DFT results

Crystal, Space group, System, Method, Average nearest-neighbor distance ⟨d_NN⟩ [Å], Distance between the top and bottom atomic planes of the slab [Å], min. internuclear distance [Å]
La6Co2N, C2/m, "(010) surface, 3.8 Å film", DFT-PBEsol, 2.385, 2.260, 2.273
CoBaO3(010) surface, Cmcm, t_film = 9.6 Å, DFT (r2SCAN), 1.980, 9.244, 1.740